Calculated properties

1. V-Mn-Ir compound VMnIr6 (P4/mmm): r2SCAN electronic DOS at the Fermi energy 0.74 per eV per atom
2. HfTiCu2 (Pmmn): r2SCAN electronic DOS at the Fermi energy 0.54 per eV per atom
3. Ba-Mg-In compound BaMg3In9 (C2/m): r2SCAN electronic DOS at the Fermi energy 0.40 per eV per atom
4. Pd-Pt-In compound PdPt9In2 (P4/mmm): r2SCAN electronic DOS at the Fermi energy 0.99 per eV per atom
5. Ti4CoNi3 (Pmma): r2SCAN electronic DOS at the Fermi energy 0.92 per eV per atom
6. NiPdAs6 (C2/m): r2SCAN electronic DOS at the Fermi energy 0.54 per eV per atom
7. TaVGaC (tantalum vanadium gallium carbide) (P-3m1): r2SCAN electronic DOS at the Fermi energy 0.48 per eV per atom
8. Ca-Sc-Mg compound Ca4ScMg5 (P4/mmm): r2SCAN electronic DOS at the Fermi energy 0.77 per eV per atom
9. Pd3Ge (I4/mcm): r2SCAN electronic DOS at the Fermi energy 0.15 per eV per atom
10. ordered Ga0.375Al0.625 (Fmmm): r2SCAN electronic DOS at the Fermi energy 0.39 per eV per atom
11. Zr-Rh-Zn-Ga compound ZrRh4Zn2Ga (P4/mmm): r2SCAN electronic DOS at the Fermi energy 0.23 per eV per atom
12. Mg5Rh2ZnIn2 (P4/mbm): r2SCAN electronic DOS at the Fermi energy 0.41 per eV per atom